Computed values

We ran HSE06 on SrBaSF2 [P3m1, trigonal] and found that its calculated E_g is 3.79 eV.
We ran r²SCAN+rVV10 on Ir2Be intermetallic [P-3m1, trigonal] and found that its modulus of elasticity in shear is 128 GPa and its Young's modulus E is 336 GPa.